DFT results

[PBEsol] hydroxylated (101) face of α-cristobalite SiO2 with 4.9 OH nm⁻² present as single silanols, band of the O-H stretch of weakly hydrogen-bonded OH bonded to Si (2 modes per cell) at the reacting site after the step O-HfCl3* + O → O-HfOCl2* + Cl (earlier: HfCl4 binds at O-H and loses Cl as HCl), 1.6 nm² surface cell (remark: the product may have lower forms): mean length of the stretching bonds = 0.977 Å